Computed values

unsupported 5-cation-layer Hf0.5Zr0.5O2 (-111) slab cleaved from the monoclinic P21/c phase, alternating Hf/Zr planes, (1×2) surface cell, no adsorbates | r2SCAN+rVV10 (remark: not checked against measurements; the k-mesh can miss a band edge) | electron affinity (from the bulk band edge, mean of both faces): 2.95 eV
isolated slab with 6 metal-atom layers built from bulk P42/nmc ZrO2 in the (110) orientation, planes indexed in a 3.6 × 3.6 × 5.2 Å lattice, strained by +1.5% along both in-plane axes, bare surfaces, constrained to retain its symmetry | HSE06 on r2SCAN+rVV10 geometries (remark: not checked against measurements; keeps its phase only while its symmetry is held; the k-mesh can miss a band edge) | electron affinity (from the bulk band edge, mean of both faces): 3.02 eV
unsupported (100) nanosheet comprising 6 cationic layers of antipolar Pbca-HfO2, indices in the a, b, c = 10.0, 5.2, 5.0 Å setting, adsorbate-free | one-shot HSE06 on r2SCAN+rVV10 orbitals and geometries (remark: not checked against measurements; the k-mesh can miss a band edge) | electron affinity (from the bulk band edge, mean of both faces): 2.56 eV